First-principles data

* V_O defect in the interface region of a-SiO2 on a-InGaZnO4, interface model 2, 5.4 Å into the amorphous SiO2 from interface 1, total charge 0, reaction: Si-Si + a free H atom → Si• + H-Si, or a bridge of H: LC-ωPBE (remark: one path at one site in one model; the start was held apart, and is no minimum; not checked against measurements) energy of the initial state relative to the neutral site alone and a free H atom 0.20 eV
* V_O defect in the interface region of a-HfO2 on a-SiO2, interface model 2, 1.2 Å into the amorphous SiO2 from interface 1, total charge 0, reaction: Si-Si + a free H atom → Si• + H-Si, or a bridge of H: DFT-r2SCAN (remark: one path at one site in one model; not checked against measurements) energy of the initial state relative to the neutral site alone and a free H atom -0.08 eV, energy of the transition state relative to the neutral site alone and a free H atom -0.03 eV, energy of the final state relative to the neutral site alone and a free H atom -0.75 eV
* a regular Si-O bond near the interface of amorphous La2O3 on amorphous SiO2, 2.7 Å into the amorphous SiO2 from interface 1, total charge 0, reaction: Si-O + a free H atom → Si• + H-O: LC-ωPBE (remark: one path at one site in one model; an end point may not be fully relaxed; may include a change elsewhere in the stack; not checked against measurements) energy of the initial state relative to the neutral site alone and a free H atom 0.27 eV